Computed values

gaseous GaHF2, name: difluorohydridogallium by G0W0@ωB97X-D3(BJ)//ωB97X-D3(BJ) (remark: not checked against measurements) => IE of occupied level 8, numbered from the top with degenerate levels merged 36.0 eV
gaseous SnCl2(NHMe2), name: dichloro(dimethylamine)tin by G0W0@ωB97X-D3(BJ)//ωB97X-D3(BJ) (remark: not checked against measurements) => IE of occupied level 8, numbered from the top with degenerate levels merged 14.5 eV, IE of occupied level 9, numbered from the top with degenerate levels merged 15.0 eV, IE of occupied level 10, numbered from the top with degenerate levels merged 15.2 eV, IE of occupied level 11, numbered from the top with degenerate levels merged 16.5 eV, IE of occupied level 12, numbered from the top with degenerate levels merged 17.3 eV, IE of occupied level 13, numbered from the top with degenerate levels merged 18.2 eV
gaseous GaCl2(Me-amd), name: dichloro(N,N'-dimethylacetamidinato)gallium by G0W0@ωB97X-D3(BJ)//ωB97X-D3(BJ) (remark: not checked against measurements) => IE of occupied level 8, numbered from the top with degenerate levels merged 14.4 eV, IE of occupied level 9, numbered from the top with degenerate levels merged 14.4 eV, IE of occupied level 10, numbered from the top with degenerate levels merged 14.8 eV, IE of occupied level 11, numbered from the top with degenerate levels merged 15.1 eV, IE of occupied level 12, numbered from the top with degenerate levels merged 15.2 eV, IE of occupied level 13, numbered from the top with degenerate levels merged 15.4 eV
gaseous SnF(hmds), name: (bis(trimethylsilyl)amido)fluorotin by G0W0@ωB97X-D3(BJ)//ωB97X-D3(BJ) (remark: not checked against measurements) => IE of occupied level 8, numbered from the top with degenerate levels merged 13.4 eV, IE of occupied level 9, numbered from the top with degenerate levels merged 13.5 eV, IE of occupied level 10, numbered from the top with degenerate levels merged 13.8 eV, IE of occupied level 11, numbered from the top with degenerate levels merged 14.1 eV, IE of occupied level 12, numbered from the top with degenerate levels merged 14.3 eV, IE of occupied level 13, numbered from the top with degenerate levels merged 14.6 eV
gaseous InFI2, name: fluorodiiodoindium by G0W0@ωB97X-D3(BJ)//ωB97X-D3(BJ) (remark: not checked against measurements) => IE of occupied level 8, numbered from the top with degenerate levels merged 21.5 eV, IE of occupied level 9, numbered from the top with degenerate levels merged 26.1 eV, IE of occupied level 10, numbered from the top with degenerate levels merged 34.8 eV